DFT results

Formula; System; Theory; Remark; Result
monoclinic HfO₂(001) sandwiched between Ti₃AlC(001) electrodes; "added Cl atom (bonded to 5 Ti at 2.31 to 2.40 Å; 0.8 Å into the electrode from the electrode's outer plane) at Cl on C's site (0.8 Å into the electrode from the electrode's outer plane) in a stack"; r²SCAN ΔSCF; "atoms' shifts narrowly missed their lab check; one small model of the interface; includes a wider rearrangement of the stack; the stack's own moments are left out"; Cl 2p3/2 core-electron binding energy (CEBE) from the Fermi level, with one-line calibration to experiment 200.74 eV
bare cubic TaN(100), distorted; "Cl atom (bonded to Ta, and to Ta of the surface; one of 4 alike) of intact adsorbed TaCl5, coverage 0.65 per nm²"; r²SCAN ΔSCF on r²SCAN+rVV10 geometries; "its lab check passed, but had no case like this; the thin slab distorts; the surface is metastable, as it has a lower form; the slab is probably too thin, so it may be 0.4 eV off"; E_B(Cl 2p3/2) (E_F = 0, calibrated to one experimental line) 199.42 eV
Ta(110) (clean surface); Cl atom (bonded to 3 Ta of the surface) of the adsorbed product of the step SiH2Cl2 → SiH2Cl* + Cl*, surface coverage 0.81 nm⁻²; r²SCAN ΔSCF on r²SCAN+rVV10 geometries; "its lab check passed, but had no case like this; the product may have lower forms"; E_B(Cl 2p3/2) (E_F = 0, calibrated to one experimental line) 199.73 eV
(2×2) phase of fcc-site O on Ir(111) at 1/4 ML coverage; Cl atom (bonded to Ir of the surface) of reacted GaCl3 (split into Cl2Ga (on Ir) and Cl (on Ir)), surface coverage 0.98 nm⁻²; PBEsol ΔSCF on r²SCAN+rVV10 geometries; "its lab check passed, but had no case like this; other products may be lower"; E_B(Cl 2p3/2) (E_F = 0, calibrated to one experimental line) 197.02 eV
O-covered Mo(110) (0.50 ML, threefold sites, 2×1); Cl atom (bonded to W, and to 2 Mo of the surface) of intact adsorbed WCl5, surface coverage 0.89 nm⁻²; r²SCAN ΔSCF on r²SCAN+rVV10 geometries; "its lab check passed, but had no case like this; partly dissociated, with a bond stretched by over 18%; at best metastable, as a reacted form is lower; may include a change of magnetic state"; E_B(Cl 2p3/2) (E_F = 0, calibrated to one experimental line) 198.67 eV
bare anatase TiO2(101); "Cl atom (in Cl3Si; bonded to Si, and to Ti of the surface; one of 2 alike) of reacted SiCl4 (split into Cl3Si (on O and Ti) and Cl (on Ti)), coverage 0.86 per nm²"; HSE06 ΔSCF on r²SCAN+rVV10 geometries; "its lab check passed, but had no case like this; other products may be lower"; Cl 2p3/2 binding energy (referenced to the vacuum level of the adsorbate-free surface, calibrated to one measured line) 205.67 eV
Si(100)(2×1) with 0.5 ML OH and 0.5 ML H paired on each dimer, with OH confined to one side of the row; "Cl atom (in Cl2S, which has no bond to the surface; bonded to S; one of 2 alike) of reacted SOCl2 (split into Cl2S (with no bond to the surface) and O (on Si)), surface coverage 0.85 nm⁻²"; r²SCAN ΔSCF on r²SCAN+rVV10 geometries; "its lab check passed, but had no case like this; the surface is metastable, as it has a lower form; other products may be lower; less sure, as electrons probably drifted into a level that the hole pulls down"; Cl 2p3/2 binding energy (referenced to the vacuum level of the adsorbate-free surface, calibrated to one measured line) 204.75 eV
AlN(10-10) (clean surface); Cl atom (bonded to 2 Al of the surface) of reacted Si2Cl6 (split into Cl4Si2 (on Al and N) and 2 × Cl (on Al)), surface coverage 1.08 nm⁻²; PBEsol ΔSCF on r²SCAN+rVV10 geometries; "its lab check passed, but had no case like this; other products may be lower"; Cl 2p3/2 binding energy (referenced to the vacuum level of the adsorbate-free surface, calibrated to one measured line) 204.47 eV
hydroxylated (0001) surface of wurtzite ZnO with 5.6 bridging OH groups per nm²; "Cl atom (in Cl5Si2; bonded to Si; one of 5 alike) of reacted Si2Cl6 (split into Cl5Si2 (on O) and Cl (on Zn)), surface coverage 0.92 nm⁻²"; r²SCAN ΔSCF on r²SCAN+rVV10 geometries; "its lab check passed, but had no case like this; the slab has an unscreened polarization field; the slab's own field lowers the top's lines by roughly 0.2 eV against the substrate's; other products may be lower"; Cl 2p3/2 binding energy (referenced to the vacuum level of the adsorbate-free surface, calibrated to one measured line) 203.90 eV
clean 4H-SiC (11-20); "Cl atom (bonded to Hf; Cl-Hf 2.33 Å) of intact adsorbed HfCl4, surface coverage 0.93 nm⁻²"; PBEsol ΔSCF on r²SCAN+rVV10 geometries; its lab check passed, but had no case like this; Cl 2p3/2 binding energy (referenced to the vacuum level of the adsorbate-free surface, calibrated to one measured line) 204.51 eV
bare zinc-blende ZnS(110); Cl atom (bonded to 3 Zn of the surface) of reacted SiCl4 (split into Cl3Si (on S and Zn) and Cl (on Zn)), surface coverage 0.82 nm⁻²; r²SCAN ΔSCF on r²SCAN+rVV10 geometries; "its lab check passed, but had no case like this; other products may be lower"; Cl 2p3/2 binding energy (referenced to the vacuum level of the adsorbate-free surface, calibrated to one measured line) 204.71 eV
hydroxylated monoclinic HfO₂(-111) slab carrying 2.3 terminal OH groups, 2.3 bridging OH groups and 2.3 H₂O molecules per square nanometer of surface; "Cl atom (bonded to Hf of the surface; accepting an H bond from O; Cl-surface Hf 2.60 Å) of reacted Si2Cl6 (split into Cl4Si2 (on O) and 2 × Cl (on Hf)), surface coverage 0.76 nm⁻²"; HSE06 ΔSCF on r²SCAN+rVV10 geometries; "its lab check passed, but had no case like this; other products may be lower"; Cl 2p3/2 binding energy (referenced to the vacuum level of the adsorbate-free surface, calibrated to one measured line) 203.16 eV
bare β-Si3N4(10-10); "Cl atom (bonded to Si of the surface; one of 2 alike) of reacted ZrCl4 (split into Cl2Zr (on N and Si) and 2 × Cl (on Si)), coverage 0.76 per nm²"; r²SCAN ΔSCF on r²SCAN+rVV10 geometries; "its lab check passed, but had no case like this; other products may be lower"; Cl 2p3/2 binding energy (referenced to the vacuum level of the adsorbate-free surface, calibrated to one measured line) 205.29 eV
clean β-Ga₂O₃(010) surface; "Cl atom (bonded to 2 Ga of the surface; one of 2 alike) of reacted Si2Cl6 (split into Cl4Si2 (on O) and 2 × Cl (on Ga)), surface coverage 0.73 nm⁻²"; PBEsol ΔSCF on r²SCAN+rVV10 geometries; "its lab check passed, but had no case like this; the surface is metastable, as it has a lower form; other products may be lower"; Cl 2p3/2 binding energy (referenced to the vacuum level of the adsorbate-free surface, calibrated to one measured line) 205.26 eV
Al(111) (clean surface); "Cl atom (in Cl3W; bonded to W, and to Al of the surface; one of 3 alike) of the adsorbed product of the step WCl4* → WCl3* + Cl* (earlier: WCl5 dissociates at its bond to Cl), surface coverage 0.91 nm⁻²"; r²SCAN ΔSCF on r²SCAN+rVV10 geometries; "its lab check passed, but had no case like this; the product may have lower forms"; E_B(Cl 2p3/2) (E_F = 0, calibrated to one experimental line) 198.97 eV
bare α-Al2O3(0001); "Cl atom (bonded to Al of the surface) of the adsorbed product of the step SiCl3* → SiCl2* + Cl* (earlier: Si2Cl6 dissociates at its bond to SiCl3; SiCl3 = trichlorosilyl), coverage 0.73 per nm²"; PBEsol ΔSCF on r²SCAN+rVV10 geometries; "its lab check passed, but had no case like this; the product may have lower forms"; Cl 2p3/2 binding energy (referenced to the vacuum level of the adsorbate-free surface, calibrated to one measured line) 203.70 eV
Ru(0001), with a quarter layer of O in hcp hollows (2×2); Cl atom (bonded to W, and to Ru of the surface) of intact adsorbed WOCl4, coverage 0.99 per nm²; PBEsol ΔSCF on r²SCAN+rVV10 geometries; "its lab check passed, but had no case like this; at best metastable, as a reacted form is lower"; E_B(Cl 2p3/2) (E_F = 0, calibrated to one experimental line) 198.21 eV
HfO₂/SiO₂ on (001) Si₀.₇₅Ge₀.₂₅ coherently strained to silicon; "added Cl atom (bonded to 1 Si at 2.07 Å; 1.5 Å into the amorphous SiO2 from the Si0.75Ge0.25/SiO2 interface at the channel's upper face) at a Si dangling bond (backed by two Si and one Ge) with added Cl (charge 0; 0.5 Å into the amorphous SiO2 from the Si0.75Ge0.25/SiO2 interface at the channel's upper face) in a stack"; PBEsol ΔSCF on HSE06 geometries; "atoms' shifts narrowly missed their lab check; one small model of the interface; the alloy is an ordered stand-in"; Cl 2p3/2 BE referenced to the Si₀.₇₅Ge₀.₂₅ VBM (calibrated to a single experimental peak) 199.03 eV
bare Pd(111); "Cl atom (bonded to 3 Pd of the surface; one of 2 alike) of reacted Cl2 (split into 2 × Cl (on Pd)), coverage 0.95 per nm²"; RPBE ΔSCF on r²SCAN+rVV10 geometries; other products may be lower; E_B(Cl 2p3/2) (E_F = 0, calibrated to one experimental line) 198.12 eV
orthorhombic Hf₀.₅Zr₀.₅O₂(100) slab supported on non-crystalline SiO₂; "added Cl atom (bonded to 1 Zr at 2.45 Å and 2 Hf at 2.52 to 2.84 Å; 0.6 Å into the orthorhombic Hf0.5Zr0.5O2 from the interface) at an O vacancy with added Cl (charge -1; 0.6 Å into the orthorhombic Hf0.5Zr0.5O2 from the interface) in a stack"; r²SCAN ΔSCF on HSE06 geometries; "atoms' shifts narrowly missed their lab check; one small model of the interface; the alloy is an ordered stand-in"; core-level Cl 2p3/2 binding energy (from the valence band maximum of orthorhombic Hf0.5Zr0.5O2, calibrated to one measured line) 196.63 eV
O-covered W(110) (0.50 ML, threefold sites, 2×1); "Cl atom (in Cl3Hf; bonded to Hf; one of 2 alike) of reacted HfCl4 (split into Cl3Hf (on O and W) and Cl (on W)), surface coverage 0.88 nm⁻²"; PBEsol ΔSCF on r²SCAN+rVV10 geometries; "its lab check passed, but had no case like this; other products may be lower"; E_B(Cl 2p3/2) (E_F = 0, calibrated to one experimental line) 198.67 eV
clean (100) surface of germanium with p(2×2) ordering of buckled dimers; Cl atom (bonded to Zr, and to Ge of the surface) of intact adsorbed ZrCl4, surface coverage 0.78 nm⁻²; PBEsol ΔSCF on r²SCAN+rVV10 geometries; its lab check passed, but had no case like this; Cl 2p3/2 binding energy (referenced to the vacuum level of the adsorbate-free surface, calibrated to one measured line) 203.95 eV
pristine (001) facet of C54-type TiSi₂; "Cl atom (bonded to Ti of the surface; one of 3 alike) of reacted PCl3 (split into P (on Si and Ti) and 3 × Cl (on Ti)), surface coverage 0.64 nm⁻²"; RPBE ΔSCF on r²SCAN+rVV10 geometries; "its lab check passed, but had no case like this; the thin slab distorts; the surface is metastable, as it has a lower form; other products may be lower"; E_B(Cl 2p3/2) (E_F = 0, calibrated to one experimental line) 197.87 eV
clean NiSi(010) surface (indexed in Pnma with b as the shortest axis); Cl atom (bonded to In, and to Ni of the surface) of intact adsorbed InCl3, surface coverage 0.89 nm⁻²; RPBE ΔSCF on r²SCAN+rVV10 geometries; "its lab check passed, but had no case like this; the thin slab distorts; the surface is metastable, as it has a lower form; partly dissociated, with a bond stretched by over 18%; at best metastable, as a reacted form is lower"; E_B(Cl 2p3/2) (E_F = 0, calibrated to one experimental line) 198.26 eV
bare Cu(100); "Cl atom (bonded to Zr, and to Cu of the surface; one of 4 alike) of intact adsorbed ZrCl4, coverage 0.99 per nm²"; PBEsol ΔSCF on r²SCAN+rVV10 geometries; its lab check passed, but had no case like this; E_B(Cl 2p3/2) (E_F = 0, calibrated to one experimental line) 198.64 eV
uncovered (111) face of CoSi₂ with a terminal silicon–cobalt–silicon trilayer; "Cl atom (in Cl2OW; bonded to W, and to Si and Co of the surface) of reacted WOCl4 (split into Cl2OW (on Co and Si), Cl (on Si) and Cl (on Co and Si)), surface coverage 0.91 nm⁻²"; r²SCAN ΔSCF on r²SCAN+rVV10 geometries; "its lab check passed, but had no case like this; other products may be lower"; E_B(Cl 2p3/2) (E_F = 0, calibrated to one experimental line) 199.10 eV
bare Ti(0001); "Cl atom (in Cl4Mo; bonded to Mo, and to 3 Ti of the surface; one of 3 alike) of the adsorbed product of the step MoCl5 → MoCl4* + Cl*, coverage 0.84 per nm²"; PBEsol ΔSCF on r²SCAN+rVV10 geometries; "its lab check passed, but had no case like this; the product may have lower forms"; E_B(Cl 2p3/2) (E_F = 0, calibrated to one experimental line) 200.04 eV
bare GaAs(110); "Cl atom (bonded to Ta; one of 5 alike) of intact adsorbed TaCl5, coverage 0.74 per nm²"; PBEsol ΔSCF on r²SCAN+rVV10 geometries; "its lab check passed, but had no case like this; less sure, as electrons probably drifted into a level that the hole pulls down"; Cl 2p3/2 binding energy (referenced to the vacuum level of the adsorbate-free surface, calibrated to one measured line) 203.93 eV
a-SiO₂ with OH coverage of 4.1 nm⁻²; "Cl atom (in Cl2Mo; bonded to Mo; Cl-Mo 2.27 Å) of the adsorbed product of the step O-H* + (O)2MoCl3* → (O)3MoCl2* + HCl (earlier: MoCl5 binds at O-H and loses Cl as HCl, then the grafted group loses Cl as HCl to another O-H), surface coverage 0.69 nm⁻²"; PBEsol ΔSCF on r²SCAN+rVV10 geometries; "its lab check passed, but had no case like this; one small patch, and a learned potential made the glass; the surface is metastable, as it has a lower form; the product may have lower forms"; Cl 2p3/2 binding energy (referenced to the vacuum level of the adsorbate-free surface, calibrated to one measured line) 204.78 eV
Co(0001) (clean surface); Cl atom (bonded to 3 Co of the surface) of adsorbed atomic Cl, surface coverage 1.19 nm⁻²; r²SCAN ΔSCF on r²SCAN+rVV10 geometries; -; E_B(Cl 2p3/2) (E_F = 0, calibrated to one experimental line) 198.67 eV
bare Pt(111); "Cl atom (in AlCl2; bonded to Al) of the adsorbed product of the step AlCl3 → AlCl2* + Cl*, coverage 0.94 per nm²"; RPBE ΔSCF on r²SCAN+rVV10 geometries; "its lab check passed, but had no case like this; the program warned about the relaxation's electronic state; the product may have lower forms"; E_B(Cl 2p3/2) (E_F = 0, calibrated to one experimental line) 198.26 eV
bare Au(111); "Cl atom (in Cl4Mo; bonded to Mo, and to Au of the surface; one of 2 alike) of the adsorbed product of the step MoCl5 → MoCl4* + Cl*, coverage 0.86 per nm²"; r²SCAN ΔSCF on r²SCAN+rVV10 geometries; "its lab check passed, but had no case like this; the real surface's full reconstruction is left out; the product may have lower forms"; E_B(Cl 2p3/2) (E_F = 0, calibrated to one experimental line) 197.56 eV